DFT results

According to r2SCAN, CaLaNi6Pd2B2 (space group P6/mmm, No. 191) has a resistivity–mean free path product along the worst axis of 41.5 ×10⁻¹⁶ Ω m².

At the r2SCAN level, Mg2Zr (space group C2/m, No. 12) shows a resistivity–mean free path product along the worst axis of 20.0 ×10⁻¹⁶ Ω m².

According to r2SCAN, V6WRu5 (space group Cmmm, No. 65) has a resistivity–mean free path product along the worst axis of 9.53 ×10⁻¹⁶ Ω m² and a spin polarization of the current of 22 %.

According to r2SCAN, LiAg3Cl6 (space group Cmmm, No. 65) has a resistivity–mean free path product along the worst axis of 261 ×10⁻¹⁶ Ω m².